Computed values

With HSE06 with spin–orbit coupling, we obtain for the Si0.375Ge0.625/Si0.875Sn0.125 heterojunction, strained to Si0.375Ge0.625 (001) an electron barrier from the first layer into the second of -0.278 eV, a hole barrier from the first layer into the second of 0.170 eV, a calculated first layer's gap of 0.938 eV and a calculated second layer's gap of 0.830 eV.
Calculations on the orthorhombic TaB(010)/tetragonal MnO2(100) interface, lattice match 2 with r2SCAN+rVV10 with HSE06 band edges (remark: this method failed a lab check: a barrier's change between two metals on one substrate) yield an electron barrier of 0.138 eV and a hole barrier of 1.64 eV.
With a dielectric-dependent hybrid with spin–orbit coupling, we obtain for the K0.5Na0.5TaO3/SrTiO3 heterojunction, strained to Ba0.5Ca0.5TiO3 (001) (remark: this method failed a lab check: barrier for electrons) an electron barrier from the first layer into the second of -0.0675 eV.
Calculations on Cu3SiTe4 in I-42m with r2SCAN+rVV10 yield a volume of 25.2 Å³/atom.
With HSE06 with spin–orbit coupling, we obtain for the In0.9375Ga0.0625As/In0.9375Al0.0625As0.3125P0.6875 heterojunction, strained to In0.4375Ga0.5625As (001) an electron barrier from the first layer into the second of 0.408 eV, a hole barrier from the first layer into the second of 0.402 eV, a calculated first layer's gap of 0.349 eV and a calculated second layer's gap of 1.16 eV.
With r2SCAN+rVV10, we obtain for W(110) [Im-3m] deposited on orthorhombic MgGeN2(010) (remark: this method failed a lab check: work of separation) a work of separation of 2.82 J/m².
Calculations on cubic LiZnP(110) deposited on cubic PbSe(100) with r2SCAN+rVV10 yield a work of separation of 0.460 J/m², a shortest distance across of 2.52 Å and an interface dipole of 0.104 eV.
With r2SCAN+rVV10, we obtain for Fm-3m Al(100) on P4/nmm CuMnAs(001) a work of separation of 3.31 J/m², a shortest distance across of 2.41 Å and a contact potential of -0.297 eV.